Task: estimate the PBEsol+SOC result for fcc Sb in Fm-3m.
Answer: computed band gap 0.00 eV
Measurements on Sb (amorphous) find a band gap of 0.1 eV.

Q: What does SCAN give for C3NbTa2 in I4/mmm?
A: The computed band gap is 0.00 eV.

Q: What does M08-HX give for BGaP2 in P3m1 (+1.6% biaxial (11-20) strain at constant perpendicular cell length)?
A: The computed band gap is 3.01 eV.

Q: What does HSE06+D3 give for HfPtSSe3 in Pm?
A: The computed band gap is 1.01 eV.

Task: estimate the HSE06 hybrid DFT result for AsCdGaSe in R3m (lattice parameters set to CdGaSbSe values).
Answer: computed band gap 0.29 eV

Q: What does r2SCAN meta-GGA give for Zr6CSn in R-3?
A: The computed band gap is 0.00 eV.

Q: What does DFT (PBEsol) give for BiGaNb2Rh2 in I-42d?
A: The computed band gap is 0.44 eV.

Task: estimate the r2SCAN meta-GGA result for Ge4Ni in P3121 (+1% biaxial strain parallel to (0001)).
Answer: computed band gap 0.00 eV

Task: estimate the HSE06 hybrid DFT result for As2BiCd4K4Sb in I4mm (-2.4% biaxial strain parallel to (110)).
Answer: computed band gap 0.55 eV

Q: What does HSE06 hybrid DFT give for CaCdNb4O12 in C2/m ([010] axis strained uniaxially by -0.5%)?
A: The computed band gap is 4.87 eV.

Task: estimate the HISS result for NiAlAsSe in R3m (on the lattice of ZnAlAsSe).
Answer: computed band gap 0.00 eV

Task: estimate the N12-SX result for HfPdSc2 in P4/mmm.
Answer: computed band gap 0.00 eV